DFT results

We ran r²SCAN on monoclinic ordered Hf$_{0.25}$Zr$_{0.75}$N (C2/m) (uniaxial strain ε = +1.5% along [100]) and found that its density of states N(E) averaged over approximately E$_F$ ± 0.2 eV is 0.307 states/eV per atom, its E$_{strained}$ − E$_{unstrained}$ is 2.807 meV per atom and its σ (uniaxial, tension positive) is 5.106 GPa.
We ran PBEsol+DMFT on rhombohedral Sc$_2$Ru$_3$Co (R-3m) and found that its largest paramagnetic-state d-shell local moment at long times is 0.361 Bohr magnetons, its max. d-shell μ$_{inst}$ is 1.525 Bohr magnetons and its mass enhancement factor is 1.340.